Calculated properties

Calculations on the reaction O-H* + AsH3 → O-AsH2* + H2 on amorphous SiO2 dried to 1.4 free OH per nm², with strained Si atoms exposed (1.45 nm² cell, gas at 10 Pa) with transition-state theory on r2SCAN+rVV10 (remark: this method missed its lab check on sticking probabilities; one patch of a glass that a learned potential made; the slab has a lower form; with estimated vibrations) yield a log10 of the net rate per site in s⁻¹, ignoring competing reactions (150 °C) of -24.9, a log10 of the net rate per site in s⁻¹, ignoring competing reactions (250 °C) of -19.8, a log10 of the net rate per site in s⁻¹, ignoring competing reactions (350 °C) of -16.4 and a log10 of the net rate per site in s⁻¹, ignoring competing reactions (450 °C) of -13.9. Calculations on the reaction Ru(dmbd)(CO)3 → Ru(dmbd)(CO)2* + CO* (Ru(dmbd)(CO)3 = tricarbonyl(2,3-dimethylbutadiene)ruthenium) at a full inhibitor layer of trimethoxy(propyl)silane (bound by Si(nPr)(OMe)3 → SiC6H15O3* + ½ H2; 1.9 per nm²) on bare Ru(0001) (1.57 nm² cell, gas at 10 Pa) with transition-state theory on r2SCAN+rVV10 (remark: not checked against measurements; from a constrained structure, not a true saddle; the inhibitors move aside, over an unknown barrier; the top may be a constrained point on the way into the layer; with estimated vibrations) yield a log10 of the net rate per site in s⁻¹, ignoring competing reactions (150 °C) of -28.3, a log10 of the net rate per site in s⁻¹, ignoring competing reactions (250 °C) of -23.4 and a log10 of the net rate per site in s⁻¹, ignoring competing reactions (350 °C) of -20.0. Calculations on the reaction SiH2I2 → SiHI* + H* + I* (in which further bonds part too) on clean W(110) surface (1.13 nm² cell, gas at 10 Pa) with transition-state theory on r2SCAN+rVV10 (remark: this method missed its lab check on sticking probabilities; a lower, reacted state exists; an upper limit; no saddle was found; other bonds change too) yield a log10 of the net rate per site in s⁻¹, ignoring competing reactions (150 °C) of 4.2, a log10 of the net rate per site in s⁻¹, ignoring competing reactions (250 °C) of 4.1, a log10 of the net rate per site in s⁻¹, ignoring competing reactions (350 °C) of 4.1 and a log10 of the net rate per site in s⁻¹, ignoring competing reactions (450 °C) of 4.1. With transition-state theory on r2SCAN+rVV10, we obtain for the reaction [C2H2N3]* + HfCp(NMe2)3 → NMe2* + [C2H2N3]Hf(C5H5)(NMe2)2 (HfCp(NMe2)3 = (cyclopentadienyl)tris(dimethylamido)hafnium) at a full inhibitor layer of 1,2,4-triazole (bound by triazole + NH2* → C2H2N3* + NH3; 3.4 per nm²), less one molecule per cell, on amorphous Si3N4 with 4.3 NH2 and 4.3 NH per 100 Å² of surface (1.16 nm² cell, gas at 10 Pa) (remark: not checked against measurements; a lower path may exist; its edge-sharing tetrahedra may be unusually reactive; one patch of a glass that a learned potential made; the slab has a lower form; with estimated vibrations) a log10 of the net rate per site in s⁻¹, ignoring competing reactions (150 °C) of -20.3, a log10 of the net rate per site in s⁻¹, ignoring competing reactions (250 °C) of -17.5 and a log10 of the net rate per site in s⁻¹, ignoring competing reactions (350 °C) of -15.6. Calculations on the reaction MoCl5 → MoCl4* + Cl* at a full inhibitor layer of C6H6 (bound by C6H6 → C6H5* + ½ H2; 2.6 per nm²), less one molecule per cell, on bare Mo(110) (1.54 nm² cell, gas at 10 Pa) with transition-state theory on rev-vdW-DF2//r2SCAN+rVV10 (remark: not checked against measurements; its electronic state is in doubt; no saddle was found; the product can fall back, so it assumes a further step that takes 1 s; the products lie above the transition state; with estimated vibrations) yield a log10 of the net rate per site in s⁻¹, ignoring competing reactions (250 °C) of -1.8, a log10 of the net rate per site in s⁻¹, ignoring competing reactions (400 °C) of -1.4 and a log10 of the net rate per site in s⁻¹, ignoring competing reactions (550 °C) of -1.1. With transition-state theory on r2SCAN+rVV10, we obtain for the reaction C5H7O2* + H2 → Hacac + H* at a full inhibitor layer of acetylacetone (enol) (bound by Hacac → C5H7O2* + ½ H2; 2.7 per nm²) on clean Cu(111) surface (1.48 nm² cell, gas at 10 Pa) (remark: this method missed its lab check on layers' densities and losses) a log10 of the net rate per site in s⁻¹, ignoring competing reactions (150 °C) of -3.1, a log10 of the net rate per site in s⁻¹, ignoring competing reactions (250 °C) of -2.0, a log10 of the net rate per site in s⁻¹, ignoring competing reactions (350 °C) of -1.3 and a log10 of the net rate per site in s⁻¹, ignoring competing reactions (450 °C) of -0.7. With transition-state theory on optB88-vdW//r2SCAN+rVV10, we obtain for the reaction O-H* + Ru(EtCp)2 → O-Ru(EtCp)* + EtCpH (Ru(EtCp)2 = bis(ethylcyclopentadienyl)ruthenium) at a full inhibitor layer of butylphosphonic acid (bound by BuPO3H2 + OH* → PC4H10O3* + H2O; 3.4 per nm²) on OH-terminated amorphous TiO2 (4.1 OH nm⁻²) (1.46 nm² cell, gas at 10 Pa) (remark: not checked against measurements; from a constrained structure, not a true saddle; its electronic state is in doubt; one patch of a glass that a learned potential made; the final products' energy is unknown; with estimated vibrations) a log10 of the net rate per site in s⁻¹, ignoring competing reactions (150 °C) of -97.1, a log10 of the net rate per site in s⁻¹, ignoring competing reactions (250 °C) of -78.9 and a log10 of the net rate per site in s⁻¹, ignoring competing reactions (350 °C) of -66.5. Calculations on the reaction OH* + Hthd → thd* + H2O (Hthd = 2,2,6,6-tetramethyl-3,5-heptanedione (enol)) on OH-terminated amorphous Al2O3 (7.2 OH nm⁻²) (2.22 nm² cell, gas at 10 Pa) with transition-state theory on optB88-vdW//r2SCAN+rVV10 (remark: r2SCAN+rVV10 missed its lab check on sticking probabilities; one patch of a glass that a learned potential made; the slab has a lower form) yield a log10 of the net rate per site in s⁻¹, ignoring competing reactions (150 °C) of 4.2, a log10 of the net rate per site in s⁻¹, ignoring competing reactions (250 °C) of 4.2, a log10 of the net rate per site in s⁻¹, ignoring competing reactions (350 °C) of 4.1 and a log10 of the net rate per site in s⁻¹, ignoring competing reactions (450 °C) of 3.7.